Calculated properties

[DFT-r2SCAN] regular O site near the interface between amorphous InGaZnO4 and amorphous SiO2 on top of it, 5.6 Å into the amorphous SiO2 from interface 1, total charge +1, reaction: O-H → H on another O, sought towards the channel's middle (remark: one path at one site in one model; not checked against measurements): forward activation energy = 0.35 eV
[DFT-HSE06] a Si dangling bond (backed by two O and one Si) near the interface of SiO2 on Si0.75Ge0.25(110) strained to Si, 1.4 Å into the amorphous SiO2 from interface 1, total charge 0, reaction: Si• + NH3 → Si-NH2 + H (remark: one path at one site in one model; the released atom ends up bonded, not free; an end point may not be fully relaxed; more than one step, with one saddle converged; not checked against measurements): forward activation energy = 0.20 eV